Simulation summary

- amorphous Sb34As23Se43: r2SCAN+rVV10 (remark: a learned potential made the glass; this method failed its lab check; its conductivities tend to be low) κ_AF(100 K) 0.150 W/(m·K), κ_AF(150 K) 0.158 W/(m·K), κ_AF(200 K) 0.162 W/(m·K), κ_AF(250 K) 0.164 W/(m·K), κ_AF(400 K) 0.166 W/(m·K), κ_AF(500 K) 0.166 W/(m·K)
- non-crystalline Si–Al–Li–O (21.7 at.% Si, 12.2 at.% Al, 2.9 at.% Li and 63.2 at.% O): r2SCAN+rVV10 (remark: a learned potential made the glass; the cells have voids; this method failed its lab check; its conductivities tend to be low) κ_AF(600 K) 1.23 W/(m·K)
- non-crystalline Zn–Ge–In–O (29.3 at.% Zn, 10.9 at.% Ge, 3.5 at.% In and 56.3 at.% O): r2SCAN+rVV10 (remark: a learned potential made the glass; this method failed its lab check; its conductivities tend to be low) κ_AF(600 K) 0.779 W/(m·K)
- non-crystalline In–Sn–Zr–O (24.7 at.% In, 8.6 at.% Sn, 4.1 at.% Zr and 62.5 at.% O): r2SCAN+rVV10 (remark: a learned potential made the glass; this method failed its lab check; its conductivities tend to be low) κ_AF(100 K) 0.449 W/(m·K), κ_AF(150 K) 0.599 W/(m·K), κ_AF(200 K) 0.704 W/(m·K), κ_AF(250 K) 0.777 W/(m·K), κ_AF(400 K) 0.888 W/(m·K), κ_AF(500 K) 0.921 W/(m·K)
- non-crystalline Hf–Al–O–N (34.5 at.% Hf, 4.7 at.% Al, 30.4 at.% O and 30.4 at.% N): r2SCAN+rVV10 (remark: a learned potential made the glass; this method failed its lab check; its conductivities tend to be low) κ_AF(100 K) 0.395 W/(m·K), κ_AF(150 K) 0.537 W/(m·K), κ_AF(200 K) 0.651 W/(m·K), κ_AF(250 K) 0.739 W/(m·K), κ_AF(400 K) 0.886 W/(m·K), κ_AF(500 K) 0.933 W/(m·K)
- non-crystalline Ta–Al–Ge–O (16.3 at.% Ta, 8.3 at.% Al, 7.4 at.% Ge and 68 at.% O): r2SCAN+rVV10 (remark: a learned potential made the glass; this method failed its lab check; its conductivities tend to be low) κ_AF(600 K) 0.797 W/(m·K)
- non-crystalline Hf–Zr–Ti–O (15.7 at.% Hf, 13.3 at.% Zr, 4.3 at.% Ti and 66.7 at.% O): r2SCAN+rVV10 (remark: a learned potential made the glass; this method failed its lab check; its conductivities tend to be low) κ_AF(600 K) 1.13 W/(m·K)
- amorphous Si77H12N11 at 2.251 g/cm³: r2SCAN+rVV10 (remark: a learned potential made the glass; this method failed its lab check; its conductivities tend to be low) κ_AF(100 K) 0.401 W/(m·K), κ_AF(150 K) 0.528 W/(m·K), κ_AF(200 K) 0.601 W/(m·K), κ_AF(250 K) 0.645 W/(m·K), κ_AF(400 K) 0.703 W/(m·K), κ_AF(500 K) 0.718 W/(m·K)
- amorphous Sb5Se72Te23: r2SCAN+rVV10 (remark: a learned potential made the glass; this method failed its lab check; its conductivities tend to be low) κ_AF(600 K) 0.139 W/(m·K)
- non-crystalline SiB:H (53 at.% Si, 34 at.% B and 13 at.% H, ρ = 2.191 g/cm³): r2SCAN+rVV10 (remark: a learned potential made the glass; this method failed its lab check; its conductivities tend to be low) κ_AF(600 K) 0.688 W/(m·K)
- amorphous Ge42Si22Te36: r2SCAN+rVV10 (remark: a learned potential made the glass; this method failed its lab check; its conductivities tend to be low) κ_AF(600 K) 0.184 W/(m·K)
- non-crystalline SbSeS (atomic ratio Sb:Se:S = 32:63:5): r2SCAN+rVV10 (remark: a learned potential made the glass; this method failed its lab check; its conductivities tend to be low) κ_AF(600 K) 0.169 W/(m·K)
- non-crystalline Zr–Hf–La–O (17.2 at.% Zr, 10.3 at.% Hf, 6.9 at.% La and 65.5 at.% O): r2SCAN+rVV10 (remark: a learned potential made the glass; this method failed its lab check; its conductivities tend to be low) κ_AF(600 K) 1.01 W/(m·K)
- non-crystalline Ge–Ti–O (22.7 at.% Ge, 10.7 at.% Ti and 66.7 at.% O): r2SCAN+rVV10 (remark: a learned potential made the glass; this method failed its lab check; its conductivities tend to be low) κ_AF(600 K) 0.834 W/(m·K)
- non-crystalline Nb–Te–O (21.2 at.% Nb, 8.6 at.% Te and 70.2 at.% O): r2SCAN+rVV10 (remark: a learned potential made the glass; this method failed its lab check; its conductivities tend to be low) κ_AF(600 K) 0.772 W/(m·K)
- non-crystalline GaSe (atomic ratio Ga:Se = 7:93): r2SCAN+rVV10 (remark: a learned potential made the glass; this method failed its lab check; its conductivities tend to be low) κ_AF(600 K) 0.141 W/(m·K)
- non-crystalline La–Al–Zr–O (29.2 at.% La, 7.9 at.% Al, 2.4 at.% Zr and 60.5 at.% O): r2SCAN+rVV10 (remark: a learned potential made the glass; this method failed its lab check; its conductivities tend to be low) κ_AF(100 K) 0.424 W/(m·K), κ_AF(150 K) 0.560 W/(m·K), κ_AF(200 K) 0.648 W/(m·K), κ_AF(250 K) 0.704 W/(m·K), κ_AF(400 K) 0.786 W/(m·K), κ_AF(500 K) 0.810 W/(m·K)
- non-crystalline In–Sn–Ge–O (26.4 at.% In, 9.4 at.% Sn, 1.9 at.% Ge and 62.3 at.% O): r2SCAN+rVV10 (remark: a learned potential made the glass; this method failed its lab check; its conductivities tend to be low) κ_AF(600 K) 0.855 W/(m·K)
- amorphous Ge36Se64: r2SCAN+rVV10 (remark: a learned potential made the glass; this method failed its lab check; its conductivities tend to be low) κ_AF(100 K) 0.142 W/(m·K), κ_AF(150 K) 0.153 W/(m·K), κ_AF(200 K) 0.159 W/(m·K), κ_AF(250 K) 0.162 W/(m·K), κ_AF(400 K) 0.165 W/(m·K), κ_AF(500 K) 0.166 W/(m·K)
- amorphous Ta65Al27Ti8 oxide: r2SCAN+rVV10 (remark: a learned potential made the glass; this method failed its lab check; its conductivities tend to be low) κ_AF(100 K) 0.350 W/(m·K), κ_AF(150 K) 0.486 W/(m·K), κ_AF(200 K) 0.588 W/(m·K), κ_AF(250 K) 0.665 W/(m·K), κ_AF(400 K) 0.801 W/(m·K), κ_AF(500 K) 0.847 W/(m·K)
- amorphous Ga22Te53S25: r2SCAN+rVV10 (remark: a learned potential made the glass; the alloy has partly unmixed; this method failed its lab check; its conductivities tend to be low) κ_AF(600 K) 0.140 W/(m·K)
- non-crystalline Hf–Al–Nb–O (18.6 at.% Hf, 13.7 at.% Al, 2.8 at.% Nb and 64.9 at.% O): r2SCAN+rVV10 (remark: a learned potential made the glass; this method failed its lab check; its conductivities tend to be low) κ_AF(100 K) 0.372 W/(m·K), κ_AF(150 K) 0.542 W/(m·K), κ_AF(200 K) 0.677 W/(m·K), κ_AF(250 K) 0.779 W/(m·K), κ_AF(400 K) 0.953 W/(m·K), κ_AF(500 K) 1.01 W/(m·K)
- non-crystalline AsTeSe (atomic ratio As:Te:Se = 26:40:34): r2SCAN+rVV10 (remark: a learned potential made the glass; this method failed its lab check; its conductivities tend to be low) κ_AF(100 K) 0.127 W/(m·K), κ_AF(150 K) 0.131 W/(m·K), κ_AF(200 K) 0.133 W/(m·K), κ_AF(250 K) 0.134 W/(m·K), κ_AF(400 K) 0.135 W/(m·K), κ_AF(500 K) 0.136 W/(m·K)
- non-crystalline SiCN:H (27 at.% Si, 33 at.% C, 13 at.% N and 27 at.% H, ρ = 2.168 g/cm³): r2SCAN+rVV10 (remark: a learned potential made the glass; this method failed its lab check; its conductivities tend to be low) κ_AF(600 K) 0.978 W/(m·K)
- non-crystalline AsSeS (atomic ratio As:Se:S = 7:24:69): r2SCAN+rVV10 (remark: a learned potential made the glass; this method failed its lab check; its conductivities tend to be low) κ_AF(600 K) 0.141 W/(m·K)
- non-crystalline Te–O–Li–Nb (23.5 at.% Te, 64.7 at.% O, 5.9 at.% Li and 5.9 at.% Nb): r2SCAN+rVV10 (remark: a learned potential made the glass; this method failed its lab check; its conductivities tend to be low) κ_AF(100 K) 0.299 W/(m·K), κ_AF(150 K) 0.390 W/(m·K), κ_AF(200 K) 0.455 W/(m·K), κ_AF(250 K) 0.502 W/(m·K), κ_AF(400 K) 0.579 W/(m·K), κ_AF(500 K) 0.603 W/(m·K)
- non-crystalline Si–Ge–Ca–O (19 at.% Si, 11.8 at.% Ge, 3.8 at.% Ca and 65.4 at.% O): r2SCAN+rVV10 (remark: a learned potential made the glass; this method failed its lab check; its conductivities tend to be low) κ_AF(100 K) 0.401 W/(m·K), κ_AF(150 K) 0.528 W/(m·K), κ_AF(200 K) 0.608 W/(m·K), κ_AF(250 K) 0.663 W/(m·K), κ_AF(400 K) 0.759 W/(m·K), κ_AF(500 K) 0.794 W/(m·K)
- amorphous Si68Al32 oxide: r2SCAN+rVV10 (remark: a learned potential made the glass; this method failed its lab check; its conductivities tend to be low) κ_AF(100 K) 0.440 W/(m·K), κ_AF(150 K) 0.619 W/(m·K), κ_AF(200 K) 0.746 W/(m·K), κ_AF(250 K) 0.838 W/(m·K), κ_AF(400 K) 1.00 W/(m·K), κ_AF(500 K) 1.06 W/(m·K)
- non-crystalline AsS (atomic ratio As:S = 24:76): r2SCAN+rVV10 (remark: a learned potential made the glass; this method failed its lab check; its conductivities tend to be low) κ_AF(100 K) 0.146 W/(m·K), κ_AF(150 K) 0.157 W/(m·K), κ_AF(200 K) 0.163 W/(m·K), κ_AF(250 K) 0.166 W/(m·K), κ_AF(400 K) 0.169 W/(m·K), κ_AF(500 K) 0.170 W/(m·K)
- non-crystalline Zr–Ba–O–N (34.8 at.% Zr, 3.9 at.% Ba, 36.8 at.% O and 24.5 at.% N): r2SCAN+rVV10 (remark: a learned potential made the glass; this method failed its lab check; its conductivities tend to be low) κ_AF(600 K) 1.03 W/(m·K)
- amorphous C40Si36N24 at 2.122 g/cm³: r2SCAN+rVV10 (remark: a learned potential made the glass; this method failed its lab check; its conductivities tend to be low) κ_AF(600 K) 1.09 W/(m·K)
- amorphous In46Zn35Sn19 oxide: r2SCAN+rVV10 (remark: a learned potential made the glass; this method failed its lab check; its conductivities tend to be low) κ_AF(600 K) 0.903 W/(m·K)